First-principles data

As measured, CaCrO4 (I41/amd) has a formation enthalpy of -1379 kJ/mol (tetragonal). At the MS2 level, CaCrO4 [I41/amd, no. 141] (remark: doubtful: it includes the strain energy of another functional's geometry) shows an enthalpy of formation of -2.4 eV/atom.

According to DFT-PBEsol, Sn3CSi8 [C222, no. 21] has an enthalpy of formation of 0.2 eV/atom.

At the PET-OMAD-S (machine-learned potential) level, ordered Na0.75Li0.25S [P-6m2, no. 187] shows an enthalpy of formation of -0.9 eV/atom.

According to DFT-PBEsol, Sc2Ni2In [P4/mbm, no. 127] has an enthalpy of formation of -0.6 eV/atom.